Calculated properties

At the ωB97M-V without VV10//ωB97X-D3(BJ) level, gaseous IrBr3 (name: iridium tribromide) shows a μ of 0.66 D.

At the DFT-r2SCAN level, wurtzite ZnO with Li on 4.17% of the cation sites and Ga on 4.17% of the cation sites (stress-free, one quasi-random Zn44Li2Ga2O48 cell, uniform polarization reversal through the layered hexagonal structure) (remark: not checked against measurements) shows a polarisation switching barrier of 107.6 meV per formula unit, an energy offset of the reversed-polarization state from the starting state, without dopant migration of -0.4 meV per formula unit and a Ps = ΔP/2 along the c axis of 85.0 μC/cm2.

At the r²SCAN ΔSCF on r²SCAN+rVV10 geometries level, an N atom (in C10H24N3W; bonded to C and W, and to Ru of the surface; one of 2 alike) of reacted W(NtBu)2(NMe2)2 (split into C10H24N3W (on Ru) and C2H6N (on Ru)) on bare Ru(0001) (coverage 0.63 per nm²) (remark: not checked against measurements; other products may be lower) shows a core-level N 1s binding-energy shift (relative to N bonded to C and W in gaseous W(NtBu)2(NMe2)2, after adding the adsorbate-free surface's work function) of -0.04 eV, an initial-state part of the N 1s shift (relative to N bonded to C and W in gaseous W(NtBu)2(NMe2)2, after adding the adsorbate-free surface's work function) of 2.17 eV and a final-state (screening) part of the N 1s shift (relative to N bonded to C and W in gaseous W(NtBu)2(NMe2)2, after adding the adsorbate-free surface's work function) of -2.21 eV.

According to transition-state theory on rev-vdW-DF2//r²SCAN+rVV10, the reaction O-H* + Mo(C6H6)2 → O-Mo(C6H6)(C6H6·H)* at a full inhibitor layer of (dimethylamino)trimethylsilane (bound by SiMe3(NMe2) + H* → SiC3H9* + C2H7N; 2.8 per nm²), less one molecule per cell, on amorphous SiO₂ with 4.1 OH/nm² (1.45 nm² cell, gas at 10 Pa) (remark: not checked against measurements; one patch of a glass that a learned potential made; the slab has a lower form; with estimated vibrations) has an Arrhenius activation energy of the reaction from the adsorbed state at 250 °C of 2.09 eV, a log10 k_fwd (k_fwd in s⁻¹, adsorbed reactant) at 250 °C of -8.1 and a lg(k_rev/s⁻¹), T = 250 °C of 1.1.

At the DFT-r2SCAN level, Mn on Si's site in zinc-blende GeSi (F-43m) (ordered model, neutral, 3 unpaired electrons) (remark: rough, as its electronic state depends on the k-points) shows a distance of the manganese atom from its nominal lattice position of 0.02 angstrom.

According to rev-vdW-DF2, Rh(211) with a 1,5-cyclooctadiene adlayer (1.78 nm² cell, cod: 1,5-cyclooctadiene) has a work function Φ at 0.6 nm⁻² of 4.51 eV, an adsorbate Bader charge, averaged over the adlayer, at 0.6 adsorbates/nm² of -0.02 e, a work function Φ at 1.1 nm⁻² of 4.10 eV, an adsorbate Bader charge, averaged over the adlayer, at 1.1 adsorbates/nm² of -0.09 e, a work function Φ at 1.7 nm⁻² of 3.78 eV and an adsorbate Bader charge, averaged over the adlayer, at 1.7 adsorbates/nm² of -0.16 e.

At the r²SCAN-D4/SMD//B3LYP-D4 level, the rupture of the Si–N linkage of Si(NH₂)₂F–NH₂ (a molecular model of silicon nitride) by HF and H₃O⁺ acting together in water (3 further explicit waters, etchant at 1 mol/L, its parts already together, associative path) (remark: this method missed its lab check) shows a ΔG(separated reactants → reactant complex) at 25 °C of -20.7 kJ mol⁻¹, a Gibbs free energy of the first transition state (Si-F bond formation and 3 H transfers) relative to the separated reactants at 25 °C of -11.4 kJ mol⁻¹, a ΔG for forming the first intermediate, an adduct, from the separate reactants at 25 °C of -111.8 kJ mol⁻¹, a free energy of intermediate 2 (an adduct) with respect to the isolated reactants at 25 °C of -110.5 kJ mol⁻¹, a G_rel(TS2) at 25 °C (Si–O bond making, isolated reactants = 0) of -81.5 kJ mol⁻¹ and a Gibbs energy of the third reaction intermediate (adduct) minus the summed Gibbs energies of the individual reactants at 25 °C of -117.0 kJ mol⁻¹.

According to rev-vdW-DF2, an ordered monolayer of the alkyne C20H38 (R-C≡CH → RCC* + ½ H2, R = octadecyl) on clean copper (100) surface (3.94 molecules per nm², 1 per cell) (remark: this kind of calculation missed its lab check) has a SAM thickness (uncoated surface's top atom to molecules' top atom, H atoms excluded) of 17.6 angstrom.

At the DFT-r2SCAN level, an In atom (bonded to 6 O; to 5 O without the defect; 3.29 Å from the defect) at interstitial H (charge -1; as H on metal; nearest metals In at 1.8 Å, Zn at 2.0 Å, Zn at 2.5 Å, Ga at 3.2 Å and Zn at 3.2 Å) in amorphous InGaZnO₄ quenched at 270 K/ps (remark: such values missed their lab check, which had only other elements; a learned potential made the glass; usually not the lowest form at this charge; includes a lasting rearrangement of the glass; the sign means little, as η is near 1) shows a ¹¹⁵In nuclear quadrupole coupling constant (C_Q) of 201 MHz and an EFG tensor asymmetry of 0.91.

At the PBEsol on r²SCAN geometries level, substitutional Sb on the Ag site at the maximum of the generalized stacking fault energy (GSFE) curve for 1/6[11-2] slip on the (111) plane in Ag (Fm-3m, no. 225) (remark: not checked against measurements) shows a ΔE_seg (site adjacent to the fault plane, nearest position, negative = segregation favored) of -0.098 eV.

According to r²SCAN-D4//ωB97X-D3(BJ), gaseous Si(OH)(OtBu)3 (name: tris(tert-butoxy)(hydroxy)silane) (remark: not checked against measurements) has a vertical ionization potential of 8.71 eV and an adiabatic ionization energy of 8.57 eV.

At the ωB97M-V//ωB97X-D3(BJ) level, the gas-phase silylation Ni(tmeda)Cl2 + Si2H6 → Ni(tmeda)(SiH3)Cl + SiH3Cl (tmeda: tetramethylethylenediamine) (remark: not checked against measurements) shows a ΔH_rxn at 298 K of 45.4 kJ mol⁻¹, a ΔGr at 1 bar and 100 °C of 52.8 kJ mol⁻¹, a ΔGr at 1 bar and 200 °C of 54.9 kJ mol⁻¹, a ΔGr at 1 bar and 300 °C of 57.1 kJ mol⁻¹ and a ΔGr at 1 bar and 400 °C of 59.3 kJ mol⁻¹.

According to DFT-r2SCAN, Al (Fm-3m) (under a constant hydrostatic pressure of 8 GPa, in tension along [111], other stresses relaxed, stress and strain counted from the hydrostatic state) (remark: past the first instability in r2SCAN) has an enthalpy per atom at 20% tensile strain relative to zero strain of 208.3 meV atom⁻¹, an enthalpy per atom at 22.5% tensile strain relative to zero strain of 249.6 meV atom⁻¹, an enthalpy per atom at 25% tensile strain relative to zero strain of 291.8 meV atom⁻¹, an enthalpy per atom at 27.5% tensile strain relative to zero strain of 334.4 meV atom⁻¹, an enthalpy per atom at 30% tensile strain relative to zero strain of 377.0 meV atom⁻¹ and an enthalpy per atom at 32.5% tensile strain relative to zero strain of 419.1 meV atom⁻¹.

At the rev-vdW-DF2 with HSE06 band edges level, a boron-on-silicon substitution (B_{Si}) in 4H-SiC (on the 2b site with 4 C neighbours at a mean 1.89 Å, with the pure elements as reservoirs) (remark: not checked against measurements) shows a ΔHf (EF = E_VBM + Eg/2) of 1.44 eV and a stable charge state q at midgap EF of -1 e.

According to rev-vdW-DF2, adsorbed BH₂N(C(CH₃)(NCH₃))(CH₃) on the (111) surface of iridium (remark: a bond is so stretched that an adsorbate may be little more than its pieces; some starts fell apart, so it may be short-lived) has a longest nitrogen-carbon bond length in the adsorbate of 1.52 angstrom and a length of the C–C bond in the adsorbed state of 1.52 angstrom.

At the RPBE//rev-vdW-DF2 level, CHCCHCC* on ScSi(010) (Sc/Si termination, cell with c < a < b) (remark: the same calculation in rev-vdW-DF2 missed its lab check) shows a formation energy relative to CH₄(g) and H₂(g) of 8.54 eV.